DFT results

Crystal, Case, Theory, Remark, "E_ads − E_ads(clean surface), positive if weaker [eV]"
RuO(chd) adsorbed on Ru(10-15) precovered with 11.8 O per nm², "1.35 nm² cell, chd: 1,3-cyclohexadiene", rev-vdW-DF2, "this method missed its lab check on clean surfaces; the layer rearranges into a higher form than its reference, and a lower one may exist; an adsorbed state may be short-lived; the search may have missed a lower arrangement of the layer; it binds differently on the clean surface", 3.21